{"formula": "YAl₃Ge₃", "sg": "R-3, #148", "xc": "r2SCAN", "shear modulus [GPa]": 43.8, "Young's modulus [GPa]": 108, "Poisson ratio": 0.23, "density [g/cm³]": 4.20, "hydrostatic bulk modulus [GPa]": 66.0, "universal anisotropy index": 0.24}
{"formula": "SrPd₂AsP", "sg": "I4mm, #107", "xc": "r2SCAN", "interband ε2 (3 eV)": 8.8, "interband ε2 (5 eV)": 6.1}
{"formula": "CrRh₂Pt₃", "sg": "Fddd, #70", "xc": "r2SCAN", "states at Fermi level with spin-orbit coupling [per eV per atom]": 1.16, "cohesive energy with spin-orbit coupling [eV/atom]": 5.09}
{"formula": "Mg4Rh2AlSi", "sg": "P-6m2", "xc": "r2SCAN", "bulk modulus [GPa]": 92}